Li2PtIn in F-43m, (221) surface; r2SCAN+rVV10; surface energy 1.07 J/m²
Ti<sub>3</sub>C<sub>2</sub>As in P6<sub>3</sub>/mmc, (10-12) surface plane; DFT-r2SCAN; surface energy 1.89 J/m²
Sc<sub>2</sub>FeSi<sub>2</sub> in C2/m, (20-1) surface plane; DFT-r2SCAN; surface energy 1.28 J/m²
Mn5Fe in Cmmm, (011) surface; DFT-r2SCAN; surface energy 2.10 J/m²
CaMg<sub>5</sub>Bi<sub>4</sub> in P-3m1, (10-12) surface plane; r2SCAN+rVV10; surface energy 0.49 J/m²
Zr<sub>8</sub>O<sub>3</sub>N in P2/m, (111) surface plane; DFT-r2SCAN; surface energy 2.02 J/m²
CaCu<sub>4</sub>In in F-43m, (110) surface plane; DFT-r2SCAN; surface energy 1.25 J/m²
Ni<sub>7</sub>PdGe<sub>8</sub> in P-1, (-111) surface plane, NM calculation; DFT-r2SCAN; surface energy 1.38 J/m²
Sc<sub>5</sub>O in C2/c, (10-2) surface plane; DFT-r2SCAN; surface energy 1.27 J/m²
Mg<sub>2</sub>Pd<sub>3</sub>In in R-3m, (21-31) surface plane; DFT-r2SCAN; surface energy 1.01 J/m²
LiSrAs in Pnma, (102) surface plane; r2SCAN+rVV10; surface energy 0.88 J/m²
ordered GaAs<sub>0.5</sub>P<sub>0.5</sub> in P-4m2, (001) surface plane; DFT-r2SCAN; surface energy 1.01 J/m²
CaPr<sub>2</sub> in I4/mmm, (103) surface plane; DFT-r2SCAN; surface energy 0.70 J/m²
Ti<sub>8</sub>C<sub>5</sub> in R-3m, (0001) surface plane; DFT-r2SCAN; surface energy 2.59 J/m²
Sc<sub>7</sub>P<sub>3</sub> in P6<sub>3</sub>mc, (11-21) surface plane; r2SCAN+rVV10; surface energy 1.57 J/m²
YPd<sub>2</sub>Ge in Pnma, (111) surface plane; DFT-r2SCAN; surface energy 1.39 J/m²
NaAu<sub>4</sub>In<sub>2</sub> in I4/mmm, (103) surface plane; DFT-r2SCAN (remark: perhaps lowered by a distortion); surface energy 0.54 J/m²
Ga2SiO5 in I41/amd, (001) surface; DFT-r2SCAN (remark: may be polar); surface energy 3.48 J/m²
orthorhombic tellurium hexafluoride, (201) surface plane; r2SCAN+rVV10; surface energy 0.13 J/m²
Ta<sub>6</sub>C<sub>3</sub>N in R3, (20-25) surface plane; DFT-r2SCAN; surface energy 3.05 J/m²
Pb<sub>3</sub>SnTe<sub>4</sub> in P4/mmm, (001) surface plane; r2SCAN+rVV10; surface energy 0.35 J/m²
Sc<sub>2</sub>Hf<sub>3</sub>N<sub>4</sub> in P-3m1, (10-13) surface plane; DFT-r2SCAN; surface energy 1.59 J/m²
Sc3IrC4 in C2/m, (001) surface; DFT-r2SCAN; surface energy 1.82 J/m²
CsIn<sub>5</sub>S<sub>8</sub> in C2/m, (20-1) surface plane; DFT-r2SCAN; surface energy 0.25 J/m²